1. amorphous oxide of In and Ga in the atomic ratio 1:2, 48 Ga atoms, defect-free, quenched sample 6: r2SCAN (remark: not checked against measurements; a learned potential made the glass) mean initial-state ΔEB(Ga 1s) for the 33 sites with Ga–O coordination number 4 (zero at the mean of all Ga sites) 0.04 eV, mean initial-state ΔEB(Ga 1s) for the 14 sites with Ga–O coordination number 5 (zero at the mean of all Ga sites) -0.07 eV